Calculated properties

DFT (PBEsol) run on Ba₃Ga₂Al₃ (P6₃/mmc), Cu_Ga, 1 of 8 replaced finished: substitution energy = 0.97 eV
DFT (r2SCAN) run on (010)-oriented ZrCoSi surface (Pnma), t_film = 7.6 Å finished: mean distance to the nearest neighbour = 2.382 Å, distance between the film's outermost nuclei = 6.050 Å, shortest distance between two atoms = 2.228 Å